Calculated properties

Q: What does EAM (force field) give for TiW<sub>3</sub> (Fm-3m)?
A: The ΔE<sub>mix</sub> vs. Im-3m W and Im-3m Ti is 165.9 meV per atom.